crystal  symmetry  case  method  remark  calculated band gap [eV]
SrCa$_8$Pd$_6$  R$\bar{3}$  (11$\bar{2}$0) slab, 8.6-Å-thick slab  rev-vdW-DF2  -  0.0
Ge$_3$Si  Pmm2  -  hybrid DFT (HSE06)  -  0.6
PdPtSi  P4/nmm  -  hybrid DFT (HSE06)  -  0.0
RhCo$_2$Ni$_2$Al$_5$  P4/mmm  (110) slab, 8.1-Å-thick slab  hybrid DFT (HSE06)  -  0.0
BaCuGa$_2$  Cmcm  (001) slab, 7.1-Å-thick slab  DFT (r2SCAN)  -  0.0
KHS  Cc  -  DSH  -  6.4
Nb6Mo5Ge  Immm  (001) surface, 13.5 Å film  DFT (r2SCAN)  -  0.0
Sc$_2$PtSn  P2$_1$/m  -  hybrid DFT (HSE06)  -  0.0
Mg$_2$Ru$_2$P  P4/mbm  -  HSEsol  -  0.0
V$_4$NiGa  Cmmm  (100) slab, 5.9-Å-thick slab  HISS  -  0.0
CaYPt$_2$  Fm$\bar{3}$m  (110) slab, 7.3-Å-thick slab  hybrid DFT (HSE06)  -  0.0
Sc$_3$Sb$_2$Te  C2/m  -  DFT-PBEsol  doubtful: it relaxed to a cell whose proportions differ from the given one's by over 8%  0.0
Sc$_2$InGa$_2$N$_5$  C2/m  (010) slab, 9.0-Å-thick slab  DFT-PBEsol  -  1.7
Ag$_2$ClBr  Fmm2  (010) slab, 5.9-Å-thick slab  HSEsol  -  3.3
Hf$_4$Ru$_5$Sn  P4/mmm  (110) slab, 9.1-Å-thick slab  DFT (LDA)  -  0.0
Rh$_2$Pt  I4/mmm  -  HSE12  -  0.0
Ga2Al3As3Sb2  Imm2  (010) surface, 8.3 Å film  hybrid DFT (HSE06)  -  1.3
BaSrPtO$_3$  C2/m  (100) slab, 19.4-Å-thick slab  SCAN+rVV10  -  0.9
HfSeH2  R-3m  sheet, 2 layers  HSE06+D3  -  1.4
VMo2  Cmcm  (110) surface, 12.0 Å film  DFT (r2SCAN)  -  0.0
CaZnPH  P6$_3$mc  (11$\bar{2}$0) slab, 7.9-Å-thick slab  HISS  -  2.6
Zr$_6$RuIn  R$\bar{3}$  -  GAM  -  0.0
Ni$_8$Ga$_2$Sb  -  (001)-oriented film, around 11 Å in thickness, indices relative to the ordered structure's axes  DFT (r2SCAN)  -  0.0
Ga$_4$PAs$_2$Sb  P$\bar{4}$m2  -  DFT-PBEsol  -  0.3